DFT results

r2SCAN run on Na2SrGdF8 (No. 119) finished: saturation magnetization = 0.41 T, spin polarization at the Fermi level = 99 %
r2SCAN+U run on NaCr(CO3)(PO4) (No. 4) finished: saturation magnetization = 0.17 T
r2SCAN run on Fe2Rh3Pd3 (Pmmm) finished: saturation magnetization = 1.01 T, spin polarization at the Fermi level = 19 %
r2SCAN+U run on Sr3Mn2O6 (No. 167) finished: saturation magnetization = 0.16 T
r2SCAN run on YCo2Zn10 (No. 69) finished: saturation magnetization = 0.18 T, spin polarization at the Fermi level = 10 %
r2SCAN+U run on Rb3BaPu2O9 (Cm) finished: saturation magnetization = 0.044 T
r2SCAN+rVV10 run on Ba2Sc2Sb2S (No. 139) finished: saturation magnetization = 0.064 T, spin polarization at the Fermi level = 42 %
r2SCAN+rVV10 run on Cs2Np2SeS3 (P3m1) finished: saturation magnetization = 0.37 T